Calculated properties

FeGeO3 clinopyroxene [C2/c], (110) surface, 13.0 Å film by HSE06 (remark: doubtful: it includes the strain energy of another functional's geometry) → surface energy 0.7 J/m2